Calculated properties

HSE06 hybrid DFT gives rhombohedral Zn3BeTeS3 (space group R3m) a computed smallest direct gap of 2.502 eV.
LAK predicts that orthorhombic IrTi2Si2 (space group Immm) has a density of states within about 0.2 eV of the Fermi level of 0.741 states/eV per atom.
HSE06 hybrid DFT gives tetragonal Al2Pd3 (space group I4/mmm) a volume of 14.3 Å³/atom.
BEEF-vdW predicts that tetragonal CdLiPSe4 (space group I-4) (remark: doubtful: the result may have an error that comes from the set-up or the analysis) has a lowest optical phonon at the zone centre (negative if imaginary) of 43.45 cm⁻¹.